First-principles data

According to HSE06 hybrid DFT, Ba2LaTaO6 (space group R-3) has a calculated direct gap E_g,dir of 5.277 eV.
According to PET-OMat-S+D3(BJ) (machine-learned potential), GaSbSe4 (space group P-42c, tetragonal) has a G_H of 5.30 GPa, a Young's modulus (Voigt–Reuss–Hill average) of 14.23 GPa, a c11 of 42.44 GPa, a c12 of -0.89 GPa, a c13 of 8.42 GPa and a c33 of 21.23 GPa.
According to AM05, the V-Sn compound V2Sn (space group I4/mmm, tetragonal) has a volume per atom of 15 A^3/atom.
At the DFT (PBEsol) level, the Ni-Cu-Al compound Ni5CuAl4 (space group P4/mmm, tetragonal) shows a frequency of the lowest Γ-point optical mode (negative values denote imaginary frequencies) of 96.87 cm^-1, a ρ_ph(300 K) in the ab plane of 5.912 micro-ohm cm, a 300 K lattice-scattering resistivity along c of 8.958 micro-ohm cm, a total EPC strength λ of 0.207 and a 300 K electron mean free path of 17.06 nm.
At the r2SCAN meta-GGA level, GaAl2PAs2 (space group I-4m2, tetragonal) (-1% uniaxial strain along [001]) shows a volume per atom of 22 A^3/atom.
At the r2SCAN meta-GGA level, In6PSb5 (space group C222) (at 1.5 GPa) shows a lattice parameter along the a axis of 6.382 Å, a lattice parameter b of 19.12 Å, a lattice parameter c of 6.385 Å, a volumetric mass density of 5.664 g/cm3, a mean distance to the closest neighbouring atom of 2.707 Å and a minimum first-shell coordination distance d_min of In of 2.586 Å.
According to HSE06 hybrid DFT, wurtzite-derived Mg2SbN3 (-2.4% uniaxial strain along [001]) has a calculated direct gap E_g,dir of 2.676 eV.
At the DFT (PBEsol) level, LaMo2Si2C (space group P4/mmm, tetragonal) (+1.6% uniaxial strain along [110]) shows a volume per atom of 16 A^3/atom.
According to MACE-MPA-0 (machine-learned potential), CrB-type NiB (+6.75% shear strain between [100] and [010]) has a frequency of the lowest Γ-point optical mode (negative values denote imaginary frequencies) of 199.9 cm^-1.
At the TASK level, YNbO4 (yttrium niobium oxide) (space group P2/c, monoclinic) shows a harmonic mean of the directional hole effective masses of 1.822 mₑ.
At the r2SCAN meta-GGA level, Ru4TiO8 (ruthenium titanium oxide) (space group C2/m, monoclinic) shows a calculated energy gap of 0.0 eV.
At the rSCAN level, MoSi2-type Au2Al (space group I4/mmm) (+0.5% biaxial strain in the (001) plane) shows a N(E) within ~0.2 eV of E_F of 0.231 states/eV per atom and an average Fermi velocity of 12.14 10⁵ m/s.